Computed values

formula & symmetry & case & theory & remark & result & observed \\
\hline
Mg$_3$Al$_4$Ir(HPO$_4$)$_4$(PO$_4$)$_4$·8H$_2$O & P1, triclinic & - & r2SCAN & - & atomic volume 10.1 Å³ per atom & - \\
Zr$_{30}$PO$_{12}$N$_{30}$ & P1, triclinic & no spin & r2SCAN & - & calculated density 6.39 g/cc; cohesive energy per atom 7.00 eV/atom; N(E$_F$) 0.082 per eV per atom & - \\
zinc silicate phase II & - & - & HSE06 & - & calculated band gap 4.73 eV & Zn2SiO4 (willemite, R-3): band gap = 5.4 eV \\
Al$_5$Ir$_3$La$_2$(010) surface & Ibam, orthorhombic & - & r2SCAN & on (010), O next to Al and La, H to Al, Ir and La & activation barrier E$_a$ for H$_2$O(ads) dissociation calculated with the r2SCAN functional 0.36 eV; energy of the H$_2$O dissociation transition state with the r2SCAN functional -0.386 eV & - \\
Cu$_{13}$Si$_2$ & P-1, triclinic & - & r2SCAN & - & B$_0$ 163 GPa & - \\
powellite (calcium molybdate) & - & - & r2SCAN+rVV10 & - & shear modulus 43 GPa; E 110 GPa & shear modulus = 40 GPa (tetragonal, single crystal, 298 K, Hill average of single-crystal constants, adiabatic, ultrasonic pulse), Young's modulus = 103 GPa \\
BeCdO$_2$ & I-42d, tetragonal & - & r2SCANh & - & atomic volume 10.3 Å³ per atom & - \\
Fe$_2$USi$_2$ & I4/mmm, tetragonal & - & r2SCAN & - & maximum local moment m$_{max}$ 2.53 μ_B; J$_s$ 0.32 T; absolute value of the spin polarization at E$_F$ 21 %; energy change from FM to the most stable non-FM ordering -5 meV per magnetic atom & - \\
AsSe2 & C2/m & - & r2SCAN+D4 & - & atomic volume 25.1 Å³ per atom & - \\
ZnNiLa & P-62m, hexagonal & - & r2SCAN & - & atomic volume 19.7 Å³ per atom & - \\
TaHf$_3$N$_2$ & Cmcm, orthorhombic & - & r2SCAN & - & magnetization M 0.00 μB per atom & - \\
BaKPS$_4$ & Pnma, orthorhombic & - & an estimate of Ce³⁺'s light (r2SCAN+U ΔSCF and a learned potential's force constants, scaled to measurement) & - & estimated Ce³⁺ 5d→4f emission energy 2.98 eV & - \\
terbium iron gallium germanide Tb4FeGa6Ge6 & Im-3m & - & r2SCAN & - & calculated density 8.09 g/cc; E$_{hull}$ (compound itself excluded from the hull) 73 meV/atom; N(E$_F$) 0.32 per eV per atom & - \\
Co$_4$FeThSi$_3$ & P6$_3$/m, hexagonal & - & r2SCAN & - & atomic volume 13.3 Å³ per atom & - \\
Be15CrS16 & R3m & - & r2SCAN & - & calculated density 2.44 g/cc; E$_{hull}$ (compound itself excluded from the hull) 44 meV/atom; cohesive energy per atom 4.52 eV/atom & - \\
D022 titanium trialuminide & - & - & r2SCAN & - & calculated density 3.42 g/cc; cohesive energy per atom 4.30 eV/atom; N(E$_F$) 0.393 per eV per atom & density = 3.3 g/cm³ \\